We ran r2SCAN+rVV10 on an unsupported 7-cation-layer ZrO₂ (110) slab cleaved from the cubic Fm-3m phase (bare, held to its symmetry) (remark: not checked against measurements; keeps its phase only while its symmetry is held) and found that its in-plane surface stress τ in the direction of the 5.08 Å cell vector (positive in tension) is -2.17 N/m, its tension-positive surface stress at right angles to the cell's 5.08 Å side is 5.87 N/m and its shear surface stress along the 5.08 Å cell edge (absolute value) is 0.03 N/m.